Within r²SCAN+rVV10 shifted to the HSE06 gap, C20H14Cl6Hg3N4 in #2 is found to have a computed absorption edge offset above E_g of 0.17 eV, an optical absorption edge at 10 μm⁻¹ (direct transitions only) of 2.77 eV, an α at 589 nm (direct transitions only) of 0.00 per μm and a limiting efficiency of a 0.5-micrometre-thick solar cell based on the direct absorption spectrum of 8.3 %. RbK2CoO4 (rubidium potassium cobalt oxide) in #121 was studied in r²SCAN+U, where its Néel temperature equals 2.3 K, its mean-field ordering temperature equals 5.3 K, its θ_CW equals -10 K and its width of the magnon spectrum equals 0.70 meV. LaCu4Ga6 in P-6m2 was studied in r2SCAN, where its 11 component of the elastic stiffness tensor in Voigt notation equals 144 GPa, its 12 component of the elastic stiffness tensor in Voigt notation equals 81.6 GPa, its 13 component of the elastic stiffness tensor in Voigt notation equals 69.3 GPa, its 33 component of the elastic stiffness tensor in Voigt notation equals 160 GPa and its 44 component of the elastic stiffness tensor in Voigt notation equals 49.2 GPa. ScSnF5 (scandium tin fluoride) in #15 was studied in r2SCAN, where its electron occupation of the 3d subshell per scandium atom equals 1.0, its mean energy of the filled scandium 3d states measured from the valence band edge equals -4.49 eV, its electron occupation of the 5s subshell per tin atom equals 1.7, its mean energy of the filled tin 5s states measured from the valence band edge equals -2.79 eV, its electron occupation of the 5p subshell per tin atom equals 0.8 and its mean energy of the filled tin 5p states measured from the valence band edge equals -3.55 eV. Within r²SCAN+U+rVV10 shifted to the HSE06 gap, Rb2MnBr5 (rubidium manganese bromide) in #107 is found to have a computed absorption edge offset above E_g of 0.19 eV, an optical absorption edge at 10 μm⁻¹ (direct transitions only) of 1.41 eV, an α at 589 nm (direct transitions only) of 12 per μm and a limiting efficiency of a 0.5-micrometre-thick solar cell based on the direct absorption spectrum of 26.7 %. Within r2SCAN, Na3CeMn2Se6 in C2/m is found to have a nearest-neighbour bond length d(Mn–Se) of 2.69 Å, a nearest-neighbour bond length d(Ce–Se) of 2.85 Å and a nearest-neighbour bond length d(Na–Se) of 2.90 Å. NaGeSbO5 in #15 was studied in r2SCAN, where its conduction-band effective mass normal to the (001) plane equals 0.37 m₀, its conduction-band effective mass along b equals 0.37 m₀ and its effective mass of electrons along the crystallographic a axis equals 0.41 m₀. Within r2SCAN, intermetallic Ca3Sn5 in #63 is found to have a formation energy of -0.55 eV/atom.